Calculated properties

Q: What does PBEsol+DMFT at 600 K give for Li₂CoSiO₄ (lithium cobalt silicate) (#82) (double counting: following, kelvin: 600)?
A: The DMFT magnetic-ion character of the band-edge states (lesser of the two edge values, 0 if there is no gap or a broad band defines it) is 84 % and the site-averaged persistent magnetic moment μ_Co in DMFT is 2.9 Bohr magnetons.